Simulation summary

* O adsorbed on monolayer Pt on Ru(0001) under +5.5% strain: the mean of r²SCAN and BEEF-vdW E<sub>ads</sub>(O) at 1/4 ML -0.79 eV, vertical vibrational frequency of oxygen at a coverage of 1/4 monolayer 390 cm⁻¹, energy cost of switching the first and second atomic layers with O on the surface -0.19 eV per atom
* O<sub>2</sub> on the oxygen-precovered (111) surface of platinum (3/4 monolayer, +2% strain): BEEF-vdW (Quantum ESPRESSO) activation barrier for dissociation of O<sub>2</sub> 1.42 eV, O<sub>2</sub> dissociative chemisorption energy 0.65 eV, Φ before O<sub>2</sub> adsorption 6.72 eV
* Ru grain boundary on (11-22) with interstitial hole 1 occupied by C: DFT-r2SCAN segregation energy per defect -1.01 eV, grain boundary excess volume 0.290 Å, specific resistance γ<sub>R</sub> 0.421 fΩ m²
* boron impurity occupying silicon site 2 in plane 4, surrounded by 4 Si, at an amorphous Ti<sub>0.50</sub>Si<sub>0.50</sub> contact on silicon (sample 20): DFT-r2SCAN added volume ΔV from the dopant -10.4 Å^3, residual energy after dopant removal 0.00076 eV, abs(ΔV) remaining after removal of the dopant 0.40 Å^3
* Mo Σ3(111) grain boundary with a vacancy at the tight site: r²SCAN (our DFT code, on a learned potential's structure, mesh ang: 23) segregation energy per defect -3.19 eV, E<sub>GB</sub> 2.00 J m⁻²
* O adsorbed on monolayer Al on Ir/Rh(111): r²SCAN (VASP, four layers) adsorption energy of oxygen on increasing the coverage from 1/2 to 1 ML -5.10 eV
* O-Si⁴⁺-O pathway for silicon migration around site 9 in glassy SiO<sub>2</sub> with a single O vacancy (θ(Si-O-Si) = 118° and 126°): r²SCAN (CP2K, relaxed) formation energy (reference: atom in c-Si) 5.78 eV
* interfacial Li hop in Si(001)/SiO<sub>2</sub> (model B, O-Si⁴⁺-O route around site 30, ∠Si-O-Si 153°/157°, q = +1): r²SCAN (CP2K, relaxed, cutoff ry: 1400, force limit: 0.02) energy barrier for the hop 0.26 eV
* C for Si in the film (site 12, with 8 Ti and 1 Si as neighbours) at a contact of amorphous Ti0.50Si0.50 on Si, sample 18: r²SCAN (our DFT code, on VASP's structure, force limit: 0.01) impurity segregation energy from the bulk 0.49 eV, electron Schottky barrier shift Δφ<sub>Bn</sub> -0.003 eV
* O-doped Ru (10-13) GB (substitutional, tight site): r²SCAN (CP2K, on a learned potential's structure, mesh ang: 28, transmission mesh ang: 130) specific resistance γ<sub>R</sub> 0.596 fΩ m²
* a Σ3(112) grain boundary in Ir with N in hole 1: DFT-r2SCAN grain boundary excess volume 0.509 Å, specific resistance γ<sub>R</sub> 0.543 fΩ m²
* wide sample 4 of the a-Ti<sub>0.50</sub>(Si,Ge)0.50/Si<sub>0.5</sub>Ge<sub>0.5</sub> interface with the Ge atom at film site 6 replaced by P (coordination shell of 5 Ti, 1 Ge and 1 Si): HSE06 (VASP, unrelaxed, spin: True) impurity segregation energy from the bulk -1.09 eV, electron Schottky barrier shift Δφ<sub>Bn</sub> -0.003 eV
* Σ = 11 (113) boundary in rhodium containing one C interstitial at position 1 and one H interstitial at position 2: r²SCAN (our DFT code, on a learned potential's structure) specific resistance γ<sub>R</sub> 0.524 fΩ m²
* As hopping along Si³⁺-O-Si⁴⁺ at a Si(110)/SiO2 interface, model A (across 6: Si-O-Si 131°): DFT-HSE06 formation energy (reference: atom in c-Si) 3.19 eV
* B substituting for Ge in plane 4 (site 3, 2 Ge and 2 Si neighbors) at the a-Ti<sub>0.50</sub>(Si,Ge)0.50/Si<sub>0.5</sub>Ge<sub>0.5</sub> interface, sample 1: DFT-r2SCAN added volume ΔV from the dopant -12.2 Å^3, residual energy after dopant removal 0.00046 eV, abs(ΔV) remaining after removal of the dopant 0.026 Å^3
* O<sub>2</sub> on the oxygen-precovered (111) surface of palladium (1/2 monolayer O): r²SCAN (our DFT code, free layers: 2, k points: 12, layers: 4) activation barrier for dissociation of O<sub>2</sub> 1.89 eV, O<sub>2</sub> dissociative chemisorption energy 0.53 eV, Φ before O<sub>2</sub> adsorption 6.29 eV
* P-doped a-Ti<sub>0.50</sub>Si<sub>0.50</sub>/Si contact (sample 8, dopant on Si site 13 in the film, coordination 6 Ti + 1 Si): a tunnelling model on HSE06 + SOC log₁₀[ρ<sub>c</sub>/(Ω cm²)] -9.01
* Cu Σ3(112) GB with interstitial O at site 1: LDA (SIESTA, on a learned potential's structure, single-ζ) specific resistance γ<sub>R</sub> 1.142 fΩ m²
* oxygen adsorbed on a single atomic layer of palladium on gold (111) after a dose of 3 langmuir of O<sub>2</sub> at 350 kelvin: kinetic Monte Carlo on r²SCAN (VASP) oxygen coverage θ<sub>O</sub> 0.06 ML
* O adsorbed on monolayer Pd on Ru(0001) under +0.8% strain: r²SCAN (our DFT code, four layers) adsorption energy of oxygen on increasing the coverage from 1/2 to 1 ML 0.97 eV
* insertion reaction of SiFCl with the H<sub>3</sub>Si–GeH<sub>3</sub> σ bond: CCSD(T) at the basis limit insertion activation energy ΔE‡ 94.76 kJ/mol, Δ<sub>r</sub>E -130.60 kJ/mol, singlet-triplet energy difference of the attacking reactant 267.97 kJ/mol
* arsenic impurity occupying silicon site 1 in plane 5, surrounded by 4 Si, at an amorphous Ti<sub>0.50</sub>Si<sub>0.50</sub> contact on silicon (sample 17): DFT-r2SCAN added volume ΔV from the dopant 1.93 Å^3, residual energy after dopant removal 0.00056 eV, abs(ΔV) remaining after removal of the dopant 0.24 Å^3
* interstitial Sn in the amorphous film of an a-Ti<sub>0.50</sub>Si<sub>0.50</sub>/Si contact (site 1, 4 Ti and 5 Si neighbors, sample 23): HSE06 (our DFT code, unrelaxed, spin orbit: False) impurity segregation energy from the bulk 0.79 eV, electron Schottky barrier shift Δφ<sub>Bn</sub> -0.164 eV
* Ga substituting for Ge in plane 4 (site 4, 2 Ge and 2 Si neighbors) at the a-Ti<sub>0.50</sub>(Si,Ge)0.50/Si<sub>0.5</sub>Ge<sub>0.5</sub> interface, sample 1: DFT-r2SCAN added volume ΔV from the dopant -0.975 Å^3, residual energy after dopant removal 0.00051 eV, abs(ΔV) remaining after removal of the dopant 0.059 Å^3